Simulation summary

According to r²SCAN, Li4Be3(PO4)3I [P-43n] has a bulk modulus of 74 GPa.
At the r²SCAN level, orthorhombic BaPt [No. 63] shows a reflectance (450 nm) of 43 %, a reflectance (550 nm) of 44 %, a reflectance (633 nm) of 43 % and a reflectance (650 nm) of 43 %.
At the r²SCAN level, Bi2W2O9 [Pbcn] shows a bulk modulus of 68 GPa.
At the r²SCAN level, hexagonal AcCuSn [No. 194] shows a nearest neighbours (Cu–Sn) of 2.67 Å and a nearest neighbours (Ac–Sn) of 3.47 Å.